Relaxed structures from a DFT study of a Si vacancy near the interface of SiO2 on relaxed Si0.25Ge0.75(001)

They can include metastable forms and reference structures, such as a clean host or a free molecule. Learned potentials proposed many of the starting structures, and made any amorphous part.

A periodic cell (Ge70H4O72Si65, charge -1, net moment 1 μB), relaxed in r2SCAN:
211
Lattice="11.2212 0 0 0 11.2212 0 0.0683 0.5976 30.4881" pbc="T T T"
O 10.542 5.58 0.04
O 11.156 0.334 0.345
Ge 1.652 7.417 0.448
O 5.399 9.305 0.439
O 3.589 11.122 0.447
Ge 6.676 1.189 0.498
Si 4.796 4.839 0.723
Si 6.694 6.391 0.728
Si 1 1.492 0.818
Si 10.095 10.389 0.808
Si 9.649 4.513 0.887
Si 5.896 8.389 1.715
Si 2.782 0.38 1.832
Ge 5.675 2.954 1.935
Ge 2.906 5.84 1.872
Ge 0.105 8.658 1.948
Ge 8.355 0.205 2.023
Ge 11.078 3.062 2.098
Ge 8.33 5.771 2.328
Ge 4.182 1.624 3.345
Ge 1.467 4.434 3.347
Ge 4.303 7.294 3.285
Ge 7.054 9.847 3.328
Ge 1.587 10.038 3.319
Ge 9.871 7.303 3.437
Ge 9.723 1.624 3.51
Ge 7.022 4.218 3.595
Ge 5.602 0.116 4.711
Ge 0.046 0.164 4.753
Si 2.839 3.035 4.777
Ge 0.042 5.815 4.798
Ge 5.577 5.777 4.8
Si 2.925 8.649 4.76
Si 8.484 8.651 4.844
Si 8.451 2.966 4.995
Ge 1.487 7.256 6.149
Ge 7.011 1.524 6.215
Ge 1.441 1.624 6.154
Si 4.186 4.399 6.197
Si 9.866 4.41 6.223
Ge 7.069 7.199 6.164
Si 4.238 10.002 6.177
Si 9.861 10.027 6.197
Ge 2.85 0.186 7.571
Ge 8.479 0.183 7.629
Ge 0.035 3.018 7.6
Ge 5.604 3.001 7.583
Ge 2.838 5.814 7.601
Ge 8.465 5.793 7.607
Ge 0.032 8.631 7.58
Ge 5.647 8.632 7.57
Ge 4.216 1.61 9.033
Ge 1.443 4.4 9.036
Ge 7.059 4.371 9.036
Ge 4.242 7.24 9.025
Ge 9.836 7.233 9.033
Ge 1.445 10.011 9.031
Ge 7.074 9.989 9.032
Ge 9.843 1.655 9.069
Si 2.854 3.033 10.421
Ge 5.642 5.804 10.436
Ge 11.216 5.781 10.443
Si 2.856 8.633 10.426
Si 8.452 8.624 10.437
Ge 5.657 11.42 10.43
Si 8.475 3.058 10.495
Ge 11.235 11.41 10.459
Ge 1.453 1.662 11.816
Si 4.228 4.401 11.792
Ge 1.452 7.187 11.796
Ge 7.043 7.256 11.848
Si 4.246 10.01 11.774
Si 9.8 10.003 11.808
Ge 7.107 1.606 11.858
Si 9.81 4.481 11.919
Ge 11.204 8.594 13.144
Ge 2.941 11.464 13.149
Ge 5.689 3.104 13.185
Ge 2.826 5.731 13.228
Ge 5.606 8.672 13.236
Ge 11.212 3.033 13.25
Ge 8.386 11.268 13.308
Ge 8.489 5.992 13.381
Ge 1.474 10.002 14.407
Ge 4.372 1.646 14.595
Ge 9.81 1.578 14.633
Ge 4.175 7.198 14.614
Ge 1.447 4.337 14.736
Ge 7.032 4.518 14.711
Ge 7.195 9.642 14.848
Ge 9.903 7.478 14.941
Si 2.731 8.607 15.912
Ge 0.071 11.309 15.928
Ge 5.785 11.329 15.939
Si 8.437 3.035 16.001
Si 2.855 2.843 16.06
Ge 0.08 5.826 16.186
Ge 5.533 5.892 16.15
Si 10.395 9.28 16.837
Ge 3.803 10.395 17.037
Si 2.017 0.817 17.129
Si 7.2 1.529 17.297
Si 7.012 7.486 17.328
Si 0.979 7.781 17.305
Si 4.234 4.27 17.376
Ge 9.908 4.234 17.502
H 10.889 3.181 18.043
O 8.413 0.846 18.22
O 9.577 9.676 18.24
O 7.841 6.449 18.296
Si 5.551 2.656 18.513
O 3.299 5.041 18.541
O 6.368 8.529 18.455
H 3.976 10.036 18.51
O 1.859 0.782 18.797
O 4.368 1.621 19.012
O 1.114 7.72 18.971
Si 8.889 5.604 19.179
Si 8.985 10.889 19.161
Si 2.922 1.573 19.726
O 0.889 5.219 19.689
Si 2.368 4.597 19.787
O 9.979 6.661 19.789
O 2.241 3.016 19.89
O 6.248 3.208 19.875
Si 6.613 9.117 19.937
Si 0.357 6.719 19.996
O 7.717 10.291 19.976
O 10.083 11.503 20.23
O 8.118 4.941 20.463
O 5.207 9.693 20.539
Si 6.707 4.309 20.938
O 5.555 5.441 21.022
O 7.115 7.973 20.998
O 3.178 0.968 21.191
O 2.966 5.091 21.2
O 3.929 7.502 21.268
O 0.691 7.159 21.514
Si 4.201 5.97 21.703
Si 4.406 8.969 21.754
Si 10.554 11.314 21.783
O 10.062 9.817 22.121
O 0.926 11.374 22.138
O 3.124 9.806 22.243
O 6.852 3.53 22.341
Si 2.535 11.316 22.37
Si 6.921 7.948 22.606
O 9.823 1.147 22.786
O 5.517 8.72 22.94
O 6.909 6.429 23.149
Si 0.531 6.885 23.089
O 4.23 5.833 23.318
O 11.108 5.44 23.401
O 8.123 8.647 23.39
Si 9.656 9.078 23.483
O 3.049 0.651 23.81
Si 6.571 3.024 23.842
O 1.95 7.034 23.834
O 10.72 7.919 23.757
O 5.183 2.213 24
Si 9.327 1.892 24.139
O 9.841 3.404 24.115
O 7.715 1.947 24.225
Si 3.227 6.313 24.495
Si 10.149 4.899 24.583
Si 7.195 5.869 24.645
O 9.702 10.041 24.743
Si 4.076 1.38 24.837
O 6.587 4.364 24.782
O 8.8 5.769 24.801
O 2.79 5.019 25.345
O 9.873 1.22 25.515
O 3.965 7.378 25.455
O 3.215 2.447 25.684
O 6.558 6.94 25.703
Si 10.267 10.929 25.923
O 4.77 11.58 25.911
O 10.929 4.933 25.993
O 0.657 10.797 26.069
Si 3.22 3.884 26.399
Si 5.236 7.585 26.434
O 5.27 9.162 26.842
O 4.651 4.217 27.067
Si 4.538 10.583 27.187
O 2.931 10.418 27.339
O 9.617 10.384 27.309
Si 1.454 11.029 27.468
O 2.181 3.849 27.611
Si 10.708 5.015 27.584
O 1.362 1.379 27.796
O 5.048 6.73 27.797
O 9.207 5.532 27.93
O 10.954 3.532 28.228
Si 5.235 5.174 28.226
O 0.538 6.099 28.198
Si 1.206 2.857 28.407
O 6.787 4.736 28.363
Si 10.312 9.789 28.648
O 0.661 10.231 28.632
O 5.047 11.172 28.632
O 10.332 8.184 28.796
Si 8.066 5.415 29.071
Si 0.156 7.092 29.434
H 7.427 2.332 29.738
O 4.498 4.992 29.653
O 7.543 6.828 29.725
O 9.518 10.418 29.9
O 1.632 2.821 29.956
O 8.665 4.474 30.266
Si 5.11 11.348 30.276
H 2.729 9.033 30.404

A periodic cell (Ge70H4O72Si65), relaxed in r2SCAN:
211
Lattice="11.2212 0 0 0 11.2212 0 0.0683 0.5976 30.4881" pbc="T T T"
O 10.547 5.594 0.143
O 11.117 0.322 0.347
O 3.557 11.12 0.447
Ge 6.655 1.178 0.511
Ge 1.659 7.434 0.505
O 5.356 9.297 0.464
Si 4.782 4.813 0.701
Si 6.667 6.374 0.717
Si 0.953 1.491 0.8
Si 10.069 10.373 0.826
Si 9.622 4.497 0.909
Si 5.865 8.363 1.716
Si 2.736 0.378 1.817
Ge 5.644 2.937 1.935
Ge 2.892 5.808 1.866
Ge 8.324 0.184 2.029
Ge 0.076 8.649 1.971
Ge 11.037 3.034 2.109
Ge 8.28 5.745 2.331
Ge 4.142 1.605 3.33
Ge 1.434 4.408 3.331
Ge 4.275 7.26 3.283
Ge 7.022 9.819 3.319
Ge 1.552 10.033 3.321
Ge 9.828 7.275 3.422
Ge 9.684 1.596 3.515
Ge 6.978 4.194 3.597
Si 2.882 8.618 4.741
Ge 5.554 11.301 4.684
Ge 11.222 0.135 4.752
Si 2.795 3.005 4.758
Ge 5.533 5.746 4.797
Ge 11.217 5.783 4.77
Si 8.442 8.613 4.828
Si 8.405 2.936 4.988
Ge 1.397 1.597 6.133
Ge 1.431 7.222 6.119
Ge 7.023 7.171 6.147
Ge 6.959 1.483 6.185
Si 4.137 4.364 6.175
Si 9.824 4.384 6.197
Si 4.193 9.97 6.151
Si 9.813 9.983 6.178
Ge 2.803 0.152 7.538
Ge 5.546 2.952 7.548
Ge 5.584 8.591 7.543
Ge 11.207 2.987 7.567
Ge 2.773 5.771 7.56
Ge 8.415 5.759 7.577
Ge 11.203 8.588 7.56
Ge 8.415 11.348 7.591
Ge 4.152 1.578 9.005
Ge 9.794 1.592 8.995
Ge 7.001 4.325 8.979
Ge 1.395 4.358 9.004
Ge 4.168 7.193 8.976
Ge 9.776 7.194 9.007
Ge 1.406 9.973 8.99
Ge 6.994 9.954 9.003
Si 2.791 2.984 10.406
Si 8.418 2.981 10.401
Ge 5.545 5.73 10.362
Ge 11.162 5.731 10.399
Si 2.798 8.585 10.395
Si 8.369 8.585 10.395
Ge 5.573 11.38 10.411
Ge 11.201 11.383 10.394
Ge 6.946 7.158 11.746
Si 9.755 9.983 11.705
Ge 1.407 1.602 11.802
Ge 7.015 1.602 11.795
Si 9.78 4.34 11.799
Si 4.157 4.352 11.775
Ge 1.387 7.146 11.752
Si 4.161 9.978 11.763
Ge 11.099 8.557 13.057
Ge 11.174 2.974 13.234
Ge 5.603 3.051 13.196
Ge 2.744 5.692 13.196
Ge 8.399 5.791 13.155
Ge 5.512 8.561 13.172
Ge 8.424 11.346 13.182
Ge 2.824 11.378 13.196
Ge 1.26 9.959 14.436
Ge 7.13 9.768 14.536
Ge 4.306 1.569 14.61
Ge 4.019 7.205 14.607
Ge 9.6 7.355 14.573
Ge 9.781 1.555 14.661
Ge 1.352 4.345 14.72
Ge 7.004 4.478 14.67
Si 2.513 8.578 15.918
Si 8.382 3.003 15.993
Ge 5.562 6.006 16.043
Ge 5.788 11.232 16.035
Ge 11.055 11.16 16.037
Si 2.83 2.868 16.083
Ge 11.051 5.888 16.075
O 6.403 7.566 16.699
Ge 3.691 10.314 17.018
Si 1.903 0.772 17.155
Si 0.658 7.824 17.278
Si 9.889 9.25 17.306
Si 7.22 1.511 17.372
Si 4.295 4.349 17.412
Ge 9.836 4.239 17.473
Si 7.551 7.979 17.792
H 10.913 3.244 17.932
O 8.447 0.934 18.343
O 7.892 6.498 18.409
Si 5.537 2.648 18.539
H 3.884 9.947 18.488
O 3.371 5.143 18.554
O 1.825 0.754 18.825
O 9.941 9.987 18.802
O 4.331 1.581 18.884
O 0.983 7.721 18.908
Si 8.904 5.555 19.241
Si 9.057 11.162 19.477
Si 2.919 1.594 19.677
O 2.272 3.057 19.724
O 0.954 5.255 19.692
Si 2.429 4.635 19.776
O 9.988 6.564 19.915
Si 6.894 9.116 19.872
O 6.135 3.128 19.97
Si 0.366 6.723 20.024
O 7.755 10.473 20.172
O 5.337 9.491 20.271
O 8.113 4.798 20.438
O 10.033 0.726 20.526
Si 6.696 4.244 20.98
O 7.349 7.983 20.981
O 5.613 5.44 21.051
O 3.226 1.109 21.173
O 3.037 5.028 21.212
O 3.944 7.47 21.229
O 0.749 7.211 21.51
Si 4.512 8.946 21.571
Si 4.242 5.959 21.715
O 3.274 9.877 22.014
Si 10.651 11.511 21.973
O 10.077 10.017 22.179
O 1.043 11.417 22.168
Si 2.66 11.352 22.318
O 6.89 3.507 22.391
Si 7.027 7.978 22.569
O 5.611 8.767 22.775
O 10.072 1.295 23.091
Si 0.552 6.963 23.091
O 6.953 6.476 23.153
O 4.265 5.858 23.328
O 11.05 5.55 23.393
O 8.191 8.682 23.397
Si 9.696 9.196 23.506
O 10.812 8.074 23.74
O 3.201 0.596 23.774
O 1.974 7.033 23.833
Si 6.637 3.055 23.915
O 5.267 2.223 24.08
O 7.804 2.021 24.33
Si 9.416 1.997 24.387
O 9.912 3.51 24.41
Si 3.248 6.321 24.503
Si 10.185 5.056 24.667
Si 7.218 5.94 24.663
O 6.634 4.426 24.802
O 9.666 10.14 24.78
Si 4.137 1.367 24.856
O 8.817 5.891 24.863
O 2.83 5.013 25.34
O 3.963 7.4 25.462
O 3.213 2.428 25.646
O 6.554 6.997 25.71
O 9.866 1.265 25.762
O 11.032 5.226 26.027
Si 10.248 10.937 26.016
O 4.789 11.577 25.958
O 0.639 10.768 26.119
Si 3.245 3.859 26.381
Si 5.225 7.594 26.455
O 5.259 9.158 26.894
O 4.683 4.17 27.049
Si 4.532 10.58 27.224
O 9.598 10.307 27.359
O 2.925 10.413 27.374
Si 1.447 11.014 27.508
O 2.216 3.827 27.602
Si 10.76 5.09 27.605
O 1.359 1.368 27.814
O 5.035 6.696 27.79
O 9.251 5.586 27.952
O 10.961 3.551 28.117
Si 5.256 5.141 28.202
O 6.821 4.743 28.327
O 0.606 6.074 28.337
Si 1.195 2.863 28.375
Si 10.31 9.75 28.698
O 0.651 10.226 28.682
O 5.043 11.177 28.662
O 10.351 8.15 28.86
Si 8.083 5.428 29.058
Si 0.176 7.086 29.531
O 4.526 4.938 29.634
O 7.534 6.825 29.728
H 7.403 2.329 29.753
O 1.554 2.849 29.944
O 9.491 10.377 29.936
O 8.676 4.474 30.248
Si 5.087 11.343 30.298
H 2.733 9.053 30.467

A periodic cell (Ge70H4O72Si65), relaxed in r2SCAN:
211
Lattice="11.2212 0 0 0 11.2212 0 0.0683 0.5976 30.4881" pbc="T T T"
O 10.56 5.581 0.063
O 11.171 0.302 0.372
O 5.418 9.293 0.441
Ge 6.693 1.165 0.501
Ge 1.673 7.402 0.473
O 3.606 11.103 0.458
Si 4.814 4.84 0.726
Si 1.013 1.47 0.808
Si 6.715 6.385 0.751
Si 10.107 10.359 0.822
Si 9.664 4.504 0.893
Si 5.905 8.38 1.723
Si 2.794 0.363 1.836
Ge 5.685 2.934 1.926
Ge 2.923 5.82 1.892
Ge 8.365 0.176 2.035
Ge 0.117 8.63 1.969
Ge 11.093 3.04 2.097
Ge 8.345 5.748 2.349
Ge 4.318 7.273 3.302
Ge 7.068 9.819 3.349
Ge 1.6 10.016 3.33
Ge 4.199 1.601 3.35
Ge 1.481 4.403 3.359
Ge 9.74 1.598 3.514
Ge 9.888 7.272 3.458
Ge 7.031 4.187 3.599
Ge 5.61 11.307 4.725
Ge 0.056 0.133 4.765
Si 2.852 3 4.791
Ge 5.589 5.743 4.811
Ge 0.054 5.778 4.816
Si 2.935 8.621 4.773
Si 8.497 8.612 4.868
Si 8.461 2.933 5.001
Ge 7.026 1.488 6.226
Ge 1.454 1.584 6.171
Si 4.201 4.362 6.212
Si 9.876 4.369 6.239
Ge 7.083 7.15 6.187
Ge 1.5 7.221 6.163
Si 4.249 9.966 6.195
Si 9.878 9.992 6.216
Ge 0.044 2.974 7.615
Ge 5.616 2.955 7.6
Ge 8.475 5.736 7.638
Ge 2.85 5.775 7.613
Ge 0.047 8.588 7.602
Ge 5.66 8.588 7.582
Ge 2.858 11.363 7.595
Ge 8.49 11.365 7.643
Ge 1.454 4.358 9.043
Ge 4.261 7.192 9.038
Ge 9.843 7.19 9.049
Ge 7.086 9.946 9.043
Ge 4.228 1.565 9.053
Ge 9.856 1.604 9.089
Ge 7.072 4.297 9.076
Ge 1.461 9.961 9.066
Si 2.86 2.987 10.431
Ge 5.649 5.746 10.452
Ge 11.222 5.731 10.45
Si 2.885 8.578 10.455
Si 8.456 8.581 10.452
Ge 5.67 11.363 10.451
Ge 11.237 11.361 10.489
Si 8.486 2.967 10.552
Ge 1.466 1.614 11.83
Si 4.24 4.337 11.806
Ge 1.473 7.124 11.797
Si 9.811 9.932 11.842
Si 4.275 9.968 11.815
Ge 7.109 1.49 11.939
Si 9.827 4.42 11.929
Ge 7.063 7.193 11.857
Ge 0.029 8.545 13.141
Ge 5.696 3.045 13.213
Ge 2.817 5.655 13.229
Ge 2.954 11.426 13.173
Ge 11.219 2.974 13.264
Ge 5.589 8.55 13.267
Ge 8.514 5.939 13.379
Ge 8.427 11.138 13.433
Ge 1.475 9.981 14.424
Ge 4.37 1.606 14.63
Ge 4.118 7.134 14.631
Ge 9.812 1.545 14.674
Ge 7.035 4.492 14.708
Ge 1.446 4.286 14.75
Ge 9.945 7.431 14.898
Ge 7.021 9.545 15.004
Si 2.718 8.588 15.93
Ge 0.088 11.301 15.95
Si 8.425 3.02 16.005
Si 2.873 2.836 16.096
Ge 5.535 5.882 16.144
Ge 5.735 11.319 16.068
Ge 0.091 5.801 16.177
Si 10.404 9.287 16.862
Ge 3.744 10.365 17.111
Si 2.005 0.82 17.175
Si 6.9 7.658 17.177
Si 7.201 1.543 17.34
Si 0.968 7.761 17.311
Si 4.23 4.298 17.43
Ge 9.857 4.275 17.479
O 8.066 6.808 17.957
O 8.426 0.872 18.241
H 10.771 3.245 18.154
O 9.575 9.696 18.248
O 6.317 8.62 18.381
Si 5.535 2.666 18.548
O 3.266 5.078 18.556
H 3.882 9.996 18.582
O 1.828 0.805 18.836
O 4.332 1.625 18.973
Si 8.827 5.794 18.998
O 1.108 7.72 18.97
Si 8.989 10.907 19.183
Si 2.909 1.603 19.743
O 0.829 5.231 19.669
O 9.941 6.721 19.748
Si 2.318 4.633 19.799
O 2.238 3.05 19.891
O 6.201 3.175 19.936
Si 6.574 9.156 19.894
Si 0.316 6.737 19.993
O 7.699 10.306 19.961
O 7.903 5.147 20.179
O 10.082 11.519 20.244
O 5.171 9.724 20.498
Si 6.653 4.388 20.881
O 7.054 7.971 20.913
O 5.443 5.446 20.993
O 3.216 1.021 21.203
O 2.868 5.155 21.218
O 3.879 7.545 21.252
O 0.639 7.178 21.507
Si 4.125 6.015 21.708
Si 4.382 9.005 21.73
Si 10.58 11.353 21.797
O 10.139 9.845 22.14
O 0.952 11.458 22.123
O 3.117 9.854 22.234
O 6.946 3.668 22.298
Si 2.554 11.371 22.379
Si 6.907 7.968 22.534
O 9.835 1.174 22.793
O 5.513 8.747 22.89
O 6.91 6.457 23.089
Si 0.509 6.904 23.089
O 4.199 5.882 23.318
O 8.122 8.688 23.265
O 11.11 5.448 23.39
Si 9.65 9.095 23.469
O 3.076 0.693 23.815
Si 6.589 3.095 23.773
O 1.931 7.082 23.822
O 10.685 7.917 23.765
O 5.205 2.263 23.908
Si 9.329 1.914 24.147
O 7.719 2.012 24.169
O 9.886 3.409 24.163
Si 3.203 6.367 24.504
Si 10.155 4.924 24.585
Si 7.189 5.909 24.597
O 6.56 4.414 24.739
Si 4.123 1.447 24.807
O 8.79 5.781 24.761
O 9.629 10.025 24.754
O 2.761 5.084 25.365
O 9.821 1.204 25.521
O 3.957 7.43 25.452
O 3.269 2.526 25.639
O 6.556 6.996 25.639
Si 10.229 10.914 25.92
O 4.815 11.661 25.899
O 10.932 5.009 25.993
O 0.624 10.785 26.031
Si 3.233 3.94 26.394
Si 5.25 7.64 26.402
O 5.29 9.22 26.792
O 4.661 4.298 27.052
Si 4.551 10.634 27.15
O 9.611 10.368 27.319
O 2.939 10.465 27.259
Si 1.45 11.039 27.411
O 2.208 3.849 27.614
Si 10.724 5.04 27.586
O 1.345 1.391 27.728
O 5.101 6.795 27.779
O 9.228 5.56 27.946
O 10.965 3.543 28.198
Si 5.259 5.237 28.215
O 0.57 6.094 28.223
Si 1.21 2.854 28.376
O 6.801 4.768 28.363
Si 10.339 9.785 28.646
O 0.684 10.241 28.598
O 5.035 11.176 28.626
O 10.37 8.182 28.809
Si 8.084 5.43 29.08
Si 0.182 7.087 29.454
O 4.515 5.057 29.641
H 7.462 2.317 29.756
O 7.564 6.836 29.753
O 1.624 2.779 29.93
O 9.546 10.402 29.907
O 8.68 4.475 30.267
Si 5.119 11.333 30.269
H 2.751 9.027 30.446

A periodic cell (Ge70H4O72Si65, charge +1, net moment 1 μB), relaxed in r2SCAN:
211
Lattice="11.2212 0 0 0 11.2212 0 0.0683 0.5976 30.4881" pbc="T T T"
O 10.582 5.607 0.064
O 11.192 0.327 0.383
O 5.439 9.313 0.442
Ge 6.712 1.183 0.494
Ge 1.69 7.424 0.454
O 3.628 11.123 0.463
Si 4.83 4.86 0.72
Si 6.739 6.402 0.746
Si 1.035 1.495 0.808
Si 10.126 10.382 0.816
Si 9.687 4.526 0.882
Si 5.928 8.402 1.72
Si 2.818 0.382 1.837
Ge 5.704 2.954 1.925
Ge 2.936 5.843 1.884
Ge 8.382 0.202 2.035
Ge 0.138 8.648 1.963
Ge 11.112 3.065 2.1
Ge 8.37 5.767 2.346
Ge 4.219 1.626 3.348
Ge 4.331 7.296 3.292
Ge 7.091 9.843 3.345
Ge 1.616 10.035 3.322
Ge 1.501 4.427 3.353
Ge 9.907 7.294 3.45
Ge 9.756 1.624 3.507
Ge 7.051 4.209 3.59
Ge 5.631 0.109 4.729
Ge 0.077 0.157 4.766
Si 2.873 3.024 4.794
Ge 0.073 5.801 4.82
Ge 5.606 5.772 4.81
Si 2.952 8.642 4.776
Si 8.515 8.634 4.871
Si 8.476 2.957 5.006
Ge 7.045 1.51 6.225
Ge 1.475 1.609 6.169
Si 4.224 4.386 6.207
Si 9.895 4.391 6.234
Ge 1.521 7.242 6.16
Ge 7.102 7.172 6.185
Si 4.267 9.989 6.191
Si 9.899 10.014 6.211
Ge 2.878 0.165 7.603
Ge 0.063 2.996 7.624
Ge 5.635 2.98 7.611
Ge 2.873 5.797 7.623
Ge 8.492 5.759 7.645
Ge 0.068 8.611 7.611
Ge 5.678 8.611 7.592
Ge 8.511 0.164 7.651
Ge 1.474 4.381 9.045
Ge 4.28 7.216 9.041
Ge 9.864 7.212 9.05
Ge 7.104 9.97 9.045
Ge 4.247 1.588 9.056
Ge 9.874 1.626 9.091
Ge 7.093 4.321 9.079
Ge 1.482 9.984 9.067
Si 2.879 3.008 10.445
Ge 5.67 5.77 10.468
Ge 11.243 5.755 10.463
Si 2.903 8.601 10.471
Si 8.474 8.603 10.463
Ge 0.036 11.384 10.501
Ge 5.69 11.388 10.466
Si 8.504 2.989 10.563
Ge 1.486 1.634 11.839
Si 4.258 4.361 11.814
Ge 1.492 7.147 11.806
Si 4.296 9.99 11.823
Si 9.83 9.954 11.846
Ge 7.131 1.514 11.949
Si 9.845 4.444 11.936
Ge 7.082 7.219 11.865
Ge 5.716 3.07 13.228
Ge 2.835 5.677 13.245
Ge 0.045 8.567 13.157
Ge 2.974 11.448 13.188
Ge 11.238 2.997 13.277
Ge 5.611 8.576 13.284
Ge 8.533 5.963 13.394
Ge 8.447 11.159 13.447
Ge 1.495 10.001 14.433
Ge 4.39 1.628 14.642
Ge 4.135 7.161 14.641
Ge 9.831 1.567 14.686
Ge 7.056 4.516 14.722
Ge 1.463 4.309 14.764
Ge 9.959 7.455 14.915
Ge 7.046 9.567 15.017
Si 2.737 8.613 15.943
Si 8.446 3.044 16.021
Ge 0.109 11.322 15.959
Si 2.894 2.859 16.108
Ge 5.755 11.343 16.079
Ge 0.105 5.82 16.192
Ge 5.549 5.904 16.153
Si 10.429 9.309 16.879
Ge 3.767 10.388 17.123
Si 2.026 0.842 17.189
Si 6.913 7.67 17.202
Si 0.989 7.779 17.324
Si 7.221 1.565 17.352
Si 4.248 4.32 17.448
Ge 9.878 4.294 17.501
O 8.079 6.814 17.966
O 8.45 0.889 18.238
H 10.798 3.259 18.159
O 9.589 9.714 18.253
O 6.337 8.641 18.394
Si 5.555 2.686 18.566
O 3.279 5.105 18.559
H 3.908 10.017 18.592
O 1.847 0.825 18.845
O 4.348 1.647 18.982
Si 8.847 5.814 19.02
O 1.129 7.743 18.977
Si 9.008 10.928 19.191
O 0.846 5.258 19.676
Si 2.926 1.626 19.757
Si 2.334 4.658 19.808
O 9.962 6.751 19.751
O 2.254 3.074 19.887
O 6.231 3.194 19.944
Si 6.592 9.18 19.911
Si 0.336 6.764 20.007
O 7.714 10.335 19.964
O 7.928 5.167 20.198
O 10.105 11.539 20.244
O 5.187 9.745 20.507
Si 6.674 4.407 20.898
O 7.079 7.997 20.925
O 5.462 5.463 20.996
O 3.229 1.045 21.214
O 2.888 5.176 21.224
O 3.901 7.565 21.26
O 0.66 7.208 21.517
Si 4.147 6.034 21.717
Si 4.4 9.025 21.742
Si 10.595 11.37 21.801
O 10.146 9.863 22.137
O 0.967 11.473 22.129
O 3.134 9.875 22.24
O 6.962 3.686 22.312
Si 2.568 11.39 22.389
Si 6.927 7.989 22.548
O 9.845 1.192 22.79
O 5.533 8.77 22.899
O 6.926 6.475 23.096
Si 0.533 6.935 23.101
O 4.22 5.898 23.325
O 8.143 8.702 23.285
O 11.137 5.478 23.399
Si 9.669 9.12 23.476
O 3.09 0.713 23.823
Si 6.607 3.113 23.789
O 1.959 7.111 23.826
O 10.713 7.951 23.777
O 5.218 2.29 23.922
Si 9.344 1.939 24.142
O 9.887 3.44 24.132
O 7.733 2.024 24.179
Si 3.224 6.388 24.51
Si 10.171 4.944 24.579
Si 7.212 5.93 24.604
Si 4.136 1.469 24.813
O 6.589 4.434 24.753
O 8.815 5.812 24.766
O 9.653 10.064 24.751
O 2.773 5.105 25.367
O 9.855 1.244 25.519
O 3.979 7.445 25.462
O 3.277 2.543 25.65
O 6.58 7.016 25.65
Si 10.253 10.952 25.918
O 4.83 11.681 25.904
O 10.945 4.997 25.992
O 0.647 10.814 26.038
Si 3.245 3.961 26.394
Si 5.274 7.659 26.408
O 5.311 9.239 26.8
O 4.674 4.319 27.053
Si 4.569 10.651 27.149
O 9.63 10.405 27.317
O 2.959 10.481 27.274
Si 1.471 11.059 27.418
O 2.222 3.875 27.62
Si 10.739 5.05 27.582
O 1.369 1.409 27.75
O 5.125 6.817 27.788
O 9.243 5.575 27.945
O 10.983 3.564 28.218
Si 5.273 5.257 28.212
O 0.578 6.117 28.213
Si 1.231 2.877 28.382
O 6.812 4.78 28.374
Si 10.353 9.812 28.639
O 0.7 10.259 28.604
O 5.056 11.197 28.628
O 10.376 8.208 28.809
Si 8.099 5.445 29.074
Si 0.19 7.111 29.438
O 4.528 5.077 29.643
H 7.487 2.345 29.757
O 7.586 6.853 29.753
O 1.65 2.808 29.939
O 9.562 10.427 29.906
O 8.698 4.495 30.269
Si 5.137 11.35 30.262
H 2.774 9.051 30.446
